First-principles data

DFT-PBEsol gives monoclinic Nb₄AsP₃ [Cc] (Cc configuration, 38% heteroatomic pairs) a ΔE relative to the C2 configuration of -5.284 meV atom⁻¹.
PET-OMAD-S (machine-learned potential) gives orthorhombic TaNbP₂ [Imm2] a ΔE relative to the C2 configuration of -0.714 meV atom⁻¹.
LAK predicts that triclinic Ag₂Ga₂SeS₃ [P1] (P1 configuration, 58% heteroatomic pairs) (remark: doubtful: it includes the strain energy of another functional's geometry) has a ΔE relative to the C2 configuration of 93.35 meV atom⁻¹.
HSEsol gives monoclinic TaNb₃P₄ [Cc] (Cc configuration, 38% heteroatomic pairs) (remark: doubtful: it includes the strain energy of another functional's geometry) a ΔE relative to the C2 configuration of -0.073 meV atom⁻¹.
DFT-PBE predicts that monoclinic Li₂TaNbO₆ [C2/c] (remark: doubtful: it includes the strain energy of another functional's geometry) has a ΔE relative to the C2 configuration of -0.060 meV atom⁻¹.
PBE+D3(BJ) predicts that monoclinic Ag₂In₂SeTe₃ [Pm] (Pm configuration, 50% heteroatomic pairs) (remark: doubtful: it includes the strain energy of another functional's geometry) has a ΔE relative to the C2 configuration of 55.24 meV atom⁻¹.